Calculated properties

Within PBEsol ΔSCF on r2SCAN+rVV10 geometries, a C atom (in C2H5; bonded to 3 H and C) of the adsorbed product of the step ZnEt2 → ZnEt* + Et* on bare Ru(0001) slab (surface concentration Γ = 0.99 nm⁻²) (remark: its lab check passed, but had no case like this; the product may have lower forms) is found to have a core-level C 1s binding energy (from the Fermi level, calibrated to one measured line) of 284.41 eV.
A C atom (in C5H13AlO; bonded to 3 H and C; one of 2 alike) of reacted AlMe2(OiPr) (inserted into a surface Ge-Si bond) on Si0.5Ge0.5(100)-(2×1), with one H on each dimer atom (coverage 0.82 per nm²) was studied in r2SCAN ΔSCF on r2SCAN+rVV10 geometries (remark: its lab check passed, but had no case like this; one random arrangement of the alloy; other products may be lower), where its core-level C 1s binding energy (from the vacuum level of the adsorbate-free surface, calibrated to one measured line) equals 289.94 eV.